PBE+D3(BJ) gives trigonal Sn4S4Se3Te (space group P3m1, no. 156) (+2% uniaxial strain along [11-20]) a mean lateral strain ε_lat of -0.627 %.
PBE+D3(BJ) predicts that trigonal Se (space group P3221) (+0.8% uniaxial strain along [11-20]) has a mean lateral strain ε_lat of -0.189 %.
DFT (PBEsol) gives trigonal CrWN2 (space group P-3m1, no. 164) (+1% uniaxial strain along [0001]) (remark: doubtful) a mean lateral strain ε_lat of -0.253 %.
DFT (PBE) gives tetragonal Mg2CdZnO4 (space group P4/mmm, no. 123) (+2% uniaxial strain along [110]) a mean lateral strain ε_lat of -0.525 %.
DFT (PBEsol) predicts that trigonal Cd2SSe (space group P3m1, no. 156) (+1% uniaxial strain along [0001]) has a mean lateral strain ε_lat of -0.323 %.
DFT (PBE) predicts that Bi2O2Se (space group I4/mmm) (+1.5% uniaxial strain along [001]) has a mean lateral strain ε_lat of -0.264 %.
DFT (PBE) predicts that trigonal ScInN2 (space group P-3m1, no. 164) (+2.4% uniaxial strain along [0001]) has a mean lateral strain ε_lat of -0.420 %.
DFT (PBE) gives MnFePt2 (space group I-4m2) (-0.5% uniaxial strain along [001]) a mean lateral strain ε_lat of 0.159 %.
DFT (PBEsol) predicts that In3GaP4 (space group R3m) (+1.5% uniaxial strain along [0001]) has a mean lateral strain ε_lat of -0.327 %.
DFT (PBEsol) gives tetragonal SrCaRu2O6 (space group I-42m, no. 121) (-3% uniaxial strain along [110]) a mean lateral strain ε_lat of 0.745 %.
DFT (PBE) gives Ta4WC5 (space group I4/m) (+1.5% uniaxial strain along [001]) a mean lateral strain ε_lat of -0.314 %.
DFT (PBE) gives rhombohedral magnesium germanium nitride (space group R-3m, no. 166) (-0.8% uniaxial strain along [0001]) a mean lateral strain ε_lat of 0.073 %.
DFT (PBEsol) predicts that anatase-type ZrO2 (space group I41/amd) (-1% uniaxial strain along [001]) has a mean lateral strain ε_lat of 0.324 %.
DFT (PBEsol) predicts that alpha-silicon nitride (space group P31c, no. 159) (-0.5% uniaxial strain along [11-20]) has a mean lateral strain ε_lat of 0.125 %.
PBE+D3(BJ) predicts that trigonal InGa3TeSe3 (space group P3m1, no. 156) (+3% uniaxial strain along [11-20]) has a mean lateral strain ε_lat of -0.735 %.
DFT (PBE) predicts that trigonal Ag2Sn3 (space group P-3m1, no. 164) (-1% uniaxial strain along [11-20]) has a mean lateral strain ε_lat of 0.397 %.